Computed values

1. monoclinic Ba2UAg2S5 (barium uranium silver sulfide) (C2/m): optB88-vdW+U+SOC total magnetic moment per atom 0.16 μB per atom
2. tetragonal CaVO2H (P4/mmm): PBEsol total magnetic moment per atom 0.00 μB per atom